Calculated properties

Ba3SrPt2O9 (P-3m1, trigonal), K_Ba (9-fold site), site fraction 1/6
functional: PBEsol
density of states within about 0.4 eV of the Fermi level: 0.658 states/eV per atom

Li2AlPt3Pd6 (C2/m, monoclinic)
functional: r2SCAN-L
density of states within about 0.4 eV of the Fermi level: 0.784 states/eV per atom

anti-ThCr2Si2-type La2BiO2, Y_Bi, site fraction 1/5
functional: PBEsol
density of states within about 0.4 eV of the Fermi level: 0.232 states/eV per atom

WAl12 (Im-3, cubic), Ti_W, site fraction 1/4
functional: r2SCAN
density of states within about 0.4 eV of the Fermi level: 0.389 states/eV per atom

MgLaPd (P-62m), neutral Mg-on-La antisite, 27-atom cell
functional: revTPSS
density of states within about 0.4 eV of the Fermi level: 0.718 states/eV per atom

MgFeC2O6 (R-3, rhombohedral), Cr_Fe, site fraction 1/4
functional: PBEsol
density of states within about 0.4 eV of the Fermi level: 0.335 states/eV per atom
spin polarisation near the Fermi level: -58.57 %
net spin moment of the cell: 15.18 μB
largest spin moment on one atom: 3.398 μB

Ti2TaMo6 (C2/m)
functional: PBEsol
density of states within about 0.4 eV of the Fermi level: 0.842 states/eV per atom

Sc2SeS (P6_3/mmc, hexagonal), Br_Se, site fraction 1/8
functional: r2SCAN
density of states within about 0.4 eV of the Fermi level: 0.422 states/eV per atom